Calculated properties

r2SCAN meta-GGA run on AgOY [P4/nmm] finished: average Ag Bader charge = -0.63 e, average Y Bader charge = 2.07 e, average O Bader charge = -1.44 e
r²SCAN+rVV10 run on NiSe5Ta2 [Cmcm] finished: optical absorption per unit volume of a small spherical particle in water between 400 and 700 nm = 13 μm²/μm³, optical absorption per unit volume of a small spherical particle in water between 700 and 1350 nm = 4.3 μm²/μm³
r²SCAN+U run on inverse spinel Fe2MgO4 [P4122] finished: density of states effective mass for electrons = 3.2 m_0, N_C (300 K) = 1.5e+20 cm⁻³, energy separation to the next conduction band of the same spin = 0.06 eV, energy of the opposite-spin conduction band minimum above the CBM = 0.31 eV, hole mass = 4.3 m_0, effective hole mass for density of states calculations = 4.1 m_0
r2SCAN meta-GGA run on HfNiRhTi [F-43m] finished: orbital-resolved DOS at E_F for Hf 5d (eV⁻¹ per Hf atom) = 0.74, orbital-resolved DOS at E_F for Ti 3d (eV⁻¹ per Ti atom) = 1.53, orbital-resolved DOS at E_F for Ni 3d (eV⁻¹ per Ni atom) = 0.72, orbital-resolved DOS at E_F for Rh 4d (eV⁻¹ per Rh atom) = 0.49